NbMoN2 in P-3m1, no. 164, P-3m1 order with 62% unlike pairs | DFT-PBEsol (remark: doubtful: it includes the strain energy of another functional's geometry) | energy relative to the P-3m1 ordering with 25% unlike pairs: -12.05 meV atom⁻¹
Hf2SSe3 in P3m1 | PBE+D3(BJ) | energy relative to the P-3m1 ordering with 25% unlike pairs: -0.111 meV atom⁻¹
ZrMoN2 in Pmma, no. 51 | SevenNet-l3i5 (machine-learned potential) | energy relative to the P-3m1 ordering with 25% unlike pairs: -67.35 meV atom⁻¹
ordered PtS0.5Se1.5 in P3m1, no. 156 | DFT (r2SCAN) (remark: doubtful: it includes the strain energy of another functional's geometry) | energy relative to the P-3m1 ordering with 25% unlike pairs: -1.403 meV atom⁻¹